First-principles data

compound & symmetry & case & functional & remark & result \\
\hline
Se3 Te5 V2 W2 & P3m1 & - & MACE-MPA-0 (machine-learned potential) & doubtful: it includes the strain energy of another functional's geometry & formation energy -0.3 eV per atom \\
As1 N7 Ni4 & R3 & on the lattice of Pd4AsN7 & r²SCAN & - & calculated band gap 0.0 eV \\